Computed values

formula & symmetry & system & functional & result \\
\hline
Ag7TaS6 & Pc & Fe on Ta's site & r2SCAN with HSE06 band edges & number of unpaired spins in charge state +1 2; number of unpaired spins in charge state 0 3; number of unpaired spins in charge state -1 4; number of unpaired spins in charge state -2 5 \\
(11-21) TmIr3B2 surface & P6/mmm, #191 & TmIr2B2 termination above Ir & r2SCAN & work function 4.70 eV \\
rhombohedral lanthanum aluminium oxide & R-3c, #167 & F-Si pair (F(O)–Si(Al)) & HSE06 & binding energy (energy released on pairing) for neutral defects -0.25 eV \\
C14 Laves phase TiFe2 & P63/mmc & (10-10) surface, ending in Ti2Fe over 2 Fe & r2SCAN & work function 4.14 eV \\